Formula	Space group	Theory	Correction by diffusion Monte Carlo to the cohesive energy [eV per atom]
MgKP	P4/nmm	diffusion Monte Carlo on cohesion (with LDA's fixed nodes, against r2SCAN+rVV10)	-0.18
B3 BeSe	-	diffusion Monte Carlo on cohesion (with LDA's fixed nodes, against r2SCAN+rVV10)	-0.29